First-principles data

With BEEF-vdW on rescaled rev-vdW-DF2 geometries, we obtain for Br in place of one Al atom 2.1 Å below the Al/Co-terminated CoAl(110) surface (remark: the same calculation in rev-vdW-DF2 missed its lab check on pure metals) a substitution energy ΔE_sub (Br source: HBr gas minus 0.5 H₂, Al sink: solid Al) of 5.00 eV and an impurity segregation energy, E(this site) − E(same site type 4.1 Å deep) of -0.75 eV.